{"compound": "WZ AlAs", "system": "(10-10)-oriented surface, 13.9 Å thick layer", "method": "revPBE", "electron affinity [eV]": 3.60, "measured": "AlAs (F-43m): electron affinity = 3.5 eV (300 K)"}
{"compound": "Sb4SSe2Te3", "space_group": "Cm", "system": "sheet, 2 layers", "method": "r²SCAN+rVV10", "remark": "doubtful", "electron affinity [eV]": 4.15}
{"compound": "NaAgH2F4", "space_group": "C2/m", "system": "(010)-oriented surface, 3.5 Å thick layer", "method": "HSEsol", "electron affinity [eV]": 2.44}
{"compound": "rhombohedral SbI3", "system": "2D form, 2 ML", "method": "r²SCAN+D3(BJ)", "electron affinity [eV]": 3.87}
{"compound": "Ga4TeSe2S", "space_group": "P2/m", "system": "2D form, 2 ML", "method": "PBE+D4", "electron affinity [eV]": 3.85}
{"compound": "Ga3AsP2", "space_group": "Cmc2_1", "system": "(100)-oriented surface, 11.6 Å thick layer", "method": "HSE06@PBE", "electron affinity [eV]": 3.64}
{"compound": "Ge2SiN4", "space_group": "P2_1/m", "system": "(010)-oriented surface, 6.1 Å thick layer", "method": "PBE", "electron affinity [eV]": 4.85}
{"compound": "SnGeBi4Te8", "space_group": "C2/m", "system": "2D form, 2 ML", "method": "vdW-DF-C09", "electron affinity [eV]": 4.39}
{"compound": "ScPO4", "space_group": "I-4", "system": "(100) surface, 14.3 Å film", "method": "r2SCAN", "electron affinity [eV]": 3.72}
{"compound": "2H-SiC", "space_group": "P63mc", "system": "(10-10) surface, 5.4 Å film, hydrogen-capped", "method": "HSE06@PBE", "electron affinity [eV]": 1.20}
{"compound": "CsCNS", "space_group": "Pnma", "system": "(100)-oriented surface, 11.9 Å thick layer", "method": "r2SCAN", "electron affinity [eV]": 0.90}
{"compound": "scheelite ThGeO4", "system": "(001)-oriented surface, 14.3 Å thick layer", "method": "PBEsol", "electron affinity [eV]": 3.04}
{"compound": "HInO2", "space_group": "Pmn2_1", "system": "(100)-oriented surface, 8.3 Å thick layer", "method": "PBE", "electron affinity [eV]": 4.85}
{"compound": "zinc-blende GaSb", "system": "(110)-oriented surface, 17.3 Å thick layer", "method": "PBE", "electron affinity [eV]": 3.80, "measured": "electron affinity = 4.06 eV (single crystal, (110) face, photoelectric threshold minus gap)"}
{"compound": "AlIn5N6", "space_group": "P31m", "system": "(10-10)-oriented surface, 15.8 Å thick layer", "method": "PBE", "electron affinity [eV]": 4.84}
{"compound": "PbSbO2Br", "space_group": "I4mm", "system": "(100)-oriented surface, 7.9 Å thick layer", "method": "PBE", "electron affinity [eV]": 3.55}